{"compound": "diamond-cubic Ge", "space_group": "Fd-3m", "system": "vacancy of Ge next to a vacancy of Ge, at the measured lattice, charge -2, spin 1, about C2h symmetry, nucleus: Ge with 4 Ge at 2.45 to 2.52 Å, 2.52 Å from the atom with the most spin, mean of 4 alike", "method": "HSE06", "remark": "the ground state is unsure; probably depends on the cell's size; the isotropic part lacks core polarization", "a_iso(⁷³Ge) [MHz]": -6.41, "⁷³Ge anisotropic hf coupling A_aniso (A∥ = A_iso + 2A_aniso) [MHz]": -1.01}
{"compound": "zinc-blende Si0.5Ge0.5", "system": "carbon incorporated on the silicon sublattice paired with the silicon vacancy, an ordered alloy, charge +1, spin 1/2, about Cs symmetry, nucleus: Ge with 3 Si at 2.40 to 2.43 Å, 4.16 Å from the atom with the most spin", "method": "r²SCAN on HSE06 geometries", "remark": "sensitive to the k-mesh; the isotropic part lacks core polarization", "a_iso(⁷³Ge) [MHz]": -65.3, "⁷³Ge anisotropic hf coupling A_aniso (A∥ = A_iso + 2A_aniso) [MHz]": -8.65}